Simulation summary

LDA gives WSbI [P-6m2] (remark: doubtful: it includes the strain energy of another functional's geometry) a heat of formation of 0.39 eV per atom.
GGA-PBE predicts that Ba2Ti2N3F3 [Cm, monoclinic] has a heat of formation of -2.12 eV per atom.
WC gives TiTa3C4 [P3m1, trigonal] (remark: doubtful: it includes the strain energy of another functional's geometry) a heat of formation of -0.10 eV per atom.
PET-OMat-S (machine-learned potential) gives GaAlS3 [Imma, orthorhombic] a heat of formation of -0.65 eV per atom.
r²SCAN+rVV10 gives Mo2Pt [R32, rhombohedral] (remark: doubtful: it includes the strain energy of another functional's geometry) a heat of formation of -0.11 eV per atom.
PET-OMat-S (machine-learned potential) predicts that Ge2HfN4 [Cc, monoclinic] has a heat of formation of -0.53 eV per atom.
GGA-PBEsol gives La2ScAlO6 [P4/mmm, tetragonal] a heat of formation of -3.41 eV per atom.
GGA-PBE gives Ba2AlTaO6 [P4/mmm, tetragonal] (remark: doubtful: it includes the strain energy of another functional's geometry) a heat of formation of -2.91 eV per atom.
GGA-PBEsol gives ZnVAsO6 [Cm, monoclinic] a heat of formation of -1.71 eV per atom.
MACE-MPA-0 (machine-learned potential) predicts that AgCu3Au2Sn2 [Amm2, orthorhombic] has a heat of formation of 0.02 eV per atom.
GGA-PBE predicts that Li4AgInPb2 [R-3m, rhombohedral] (remark: doubtful: it includes the strain energy of another functional's geometry) has a heat of formation of -0.26 eV per atom.
rSCAN gives PdMoTe4 [P2/m, monoclinic] (remark: doubtful: it includes the strain energy of another functional's geometry) a heat of formation of -0.13 eV per atom.
PET-OMat-S (machine-learned potential) gives ZrNi4Sn [F-43m, cubic] a heat of formation of -0.39 eV per atom.
GGA-PBE predicts that LaBiAl2O6 [R32, rhombohedral] (remark: doubtful: it includes the strain energy of another functional's geometry) has a heat of formation of -2.60 eV per atom.
optB88-vdW predicts that CdSn3O4 [P4mm, tetragonal] has a heat of formation of -1.30 eV per atom.
GGA-PBE predicts that PbSrSn2O6 [I-42m, tetragonal] has a heat of formation of -1.77 eV per atom.
PET-OMat-S (machine-learned potential) gives Mn2Te3 [R-3] a heat of formation of -0.20 eV per atom.
GGA-PBEsol predicts that Ti3Pd3Ga2B [Amm2, orthorhombic] has a heat of formation of -0.53 eV per atom.
GGA-PBE gives ordered LuGa0.5Al0.5O3 [R3, rhombohedral] a heat of formation of -2.89 eV per atom.
r²SCAN gives Zr2SiO3 [P-6m2] (remark: doubtful: it includes the strain energy of another functional's geometry) a heat of formation of -2.02 eV per atom.
r²SCAN predicts that ordered Sn0.5Ge0.5Si2N4 [Pm, monoclinic] has a heat of formation of -0.78 eV per atom.
GGA-PBE predicts that Li2BiAsF12 [P-1, triclinic] has a heat of formation of -2.27 eV per atom.
GGA-PBE predicts that Ta3VSe16I2 [F222] (remark: doubtful: it includes the strain energy of another functional's geometry) has a heat of formation of -0.48 eV per atom.
rev-vdW-DF2 gives ZrPtS4 [P2/m, monoclinic] (remark: doubtful: it includes the strain energy of another functional's geometry) a heat of formation of -1.04 eV per atom.